DFT results

compound & space group & functional & result \\
\hline
orthorhombic K2CuVTe4 & Fddd & r2SCAN+rVV10 & total magnetic moment per atom 0.00 μ_B/atom \\
tetragonal Sr4MgSiTe2Se & P4/nmm & r2SCAN+rVV10 & formation energy per atom -1.56 eV atom⁻¹ \\
Zn25Be2S26 & Imm2 & DD-r2SCANH with spin-orbit coupling & calculated Eg 3.36 eV \\
cubic TiTc2Si (311) & Fm-3m & r2SCAN & γ_surf 2.50 J m-2 \\